Simulation summary

Task: estimate the r2SCAN+U result for Ca2V(PO4)(P2O7) [P21/c].
Answer: spin splitting between the valence band edges 1.27 eV and opposite-spin conduction band edge above the CBM 1.27 eV

Task: estimate the r2SCAN+U result for Rb2CrPu3O12 [C2/m, No. 12].
Answer: spin splitting between the valence band edges 0.63 eV and opposite-spin conduction band edge above the CBM 0.50 eV

Task: estimate the r2SCAN+rVV10 result for CsK2Np3S8 [Pc].
Answer: spin splitting between the valence band edges 0.62 eV and opposite-spin conduction band edge above the CBM 1.03 eV

Task: estimate the r2SCAN+U result for La2PuO6 [Immm, No. 71].
Answer: spin splitting between the valence band edges 0.22 eV and opposite-spin conduction band edge above the CBM 1.36 eV

Task: estimate the DFT-r2SCAN result for Li6ReO6 [P-1, No. 2].
Answer: spin splitting between the valence band edges 2.43 eV and opposite-spin conduction band edge above the CBM 0.35 eV

Task: estimate the r2SCAN+rVV10 result for Na3AmBr6 [R3, No. 146].
Answer: spin splitting between the valence band edges 1.05 eV and opposite-spin conduction band edge above the CBM 2.64 eV

Q: What does DFT-r2SCAN give for Li8PuS6 [R-3]?
A: The spin splitting between the valence band edges is 0.60 eV and the opposite-spin conduction band edge above the CBM is 1.16 eV.

Task: estimate the DFT-r2SCAN result for Fr2KGdF6 [P-1].
Answer: spin splitting between the valence band edges 0.91 eV and opposite-spin conduction band edge above the CBM 0.06 eV

Task: estimate the r2SCAN+U result for K2FeNp3O12 [P-1, No. 2].
Answer: spin splitting between the valence band edges 0.08 eV and opposite-spin conduction band edge above the CBM 0.03 eV

Q: What does r2SCAN+rVV10 give for VO(S2O7)(SO4) [P-1, No. 2]?
A: The spin splitting between the valence band edges is 0.29 eV and the opposite-spin conduction band edge above the CBM is 1.51 eV.

Q: What does r2SCAN+rVV10 give for C6H8Cl2CuN4 [P-1]?
A: The spin splitting between the valence band edges is 0.11 eV and the opposite-spin conduction band edge above the CBM is 2.87 eV.

Task: estimate the r2SCAN+U result for FrNiCoF6 [Imma, No. 74].
Answer: spin splitting between the valence band edges 0.13 eV and opposite-spin conduction band edge above the CBM 3.66 eV